Ti4C2AsSe (space group P-6m2) by MACE-MPA-0 (machine-learned potential) → lowest optical phonon at the zone centre (negative if imaginary) 117.3 cm⁻¹
Li3AgLu4S8 (space group P-3m1) by PET-OMat-S (machine-learned potential) → lowest optical phonon at the zone centre (negative if imaginary) 26.02 cm⁻¹
Hg5ZnSTe5 (space group P3m1) by Stillinger-Weber (force field) → lowest optical phonon at the zone centre (negative if imaginary) 19.00 cm⁻¹
La2STeH2 (space group P-3m1) by PET-MAD-S 1.6+D3(BJ) (machine-learned potential) → lowest optical phonon at the zone centre (negative if imaginary) 88.72 cm⁻¹
Pd6CoPtNi4 (space group Amm2) by PET-OMat-S (machine-learned potential) → lowest optical phonon at the zone centre (negative if imaginary) 34.92 cm⁻¹
Co2PtIr2Al3 (space group Pmm2) by MACE-MPA-0 (machine-learned potential) → lowest optical phonon at the zone centre (negative if imaginary) -36.69 cm⁻¹
Fe4CoPd2Ni (space group P4/mmm) by MACE-MPA-0 (machine-learned potential) → lowest optical phonon at the zone centre (negative if imaginary) 95.80 cm⁻¹
Ti3MoC4 (space group R-3m) by DFT (PBEsol) → lowest optical phonon at the zone centre (negative if imaginary) 128.2 cm⁻¹
Sc2MnAuC (space group P4/mmm) by DFT (LDA) (remark: not the ground state; doubtful) → lowest optical phonon at the zone centre (negative if imaginary) 95.88 cm⁻¹
Nb3Cr (space group Immm) by SevenNet-l3i5 (machine-learned potential) (remark: doubtful: it relaxed to a cell whose proportions differ from the given one's by over 8%) → lowest optical phonon at the zone centre (negative if imaginary) 101.3 cm⁻¹
CdZn4S2Se3 (space group R3m) by Stillinger-Weber (force field) → lowest optical phonon at the zone centre (negative if imaginary) 48.56 cm⁻¹
C34H28N4 (space group C2/m), at 1.5 GPa by rVV10 → lowest optical phonon at the zone centre (negative if imaginary) 27.39 cm⁻¹
PdAu5Ag4 (space group Cmmm) by EAM (force field) → lowest optical phonon at the zone centre (negative if imaginary) 50.88 cm⁻¹
Zr2TiCrN4 (space group Imma) by SevenNet-l3i5 (machine-learned potential) → lowest optical phonon at the zone centre (negative if imaginary) -65.06 cm⁻¹
RhTi4Al5 (space group P4/mmm) by PET-MAD-S 1.6 (machine-learned potential) → lowest optical phonon at the zone centre (negative if imaginary) 74.15 cm⁻¹
Sr3Nb2TiO9 (space group P-3m1) by MACE-MPA-0 (machine-learned potential) → lowest optical phonon at the zone centre (negative if imaginary) 64.68 cm⁻¹
CdHg4S2Se3 (space group Imm2) by Stillinger-Weber (force field) → lowest optical phonon at the zone centre (negative if imaginary) 39.91 cm⁻¹
Co3Ag4Cu5 (space group P3m1) by SevenNet-0 (machine-learned potential) → lowest optical phonon at the zone centre (negative if imaginary) 20.24 cm⁻¹
C10H6N4O4 (space group Fmmm), pressure: 1.5 GPa by HSE06+D3(BJ) → lowest optical phonon at the zone centre (negative if imaginary) 91.00 cm⁻¹
Zn3STe2 (space group Imm2) by Stillinger-Weber (force field) → lowest optical phonon at the zone centre (negative if imaginary) 80.90 cm⁻¹
YbCuIn2 (space group Cmcm) by MACE-MPA-0 (machine-learned potential) → lowest optical phonon at the zone centre (negative if imaginary) 53.35 cm⁻¹
Sr3ZnO4 (space group Pm-3m) by rigid-ion Morse (force field) → lowest optical phonon at the zone centre (negative if imaginary) -238.0 cm⁻¹
Ta2Co2Al (space group P4/mbm) by DFT (PBEsol) → lowest optical phonon at the zone centre (negative if imaginary) 79.47 cm⁻¹
TiCo2B4 (space group Immm) by PET-OMat-S (machine-learned potential) → lowest optical phonon at the zone centre (negative if imaginary) 204.6 cm⁻¹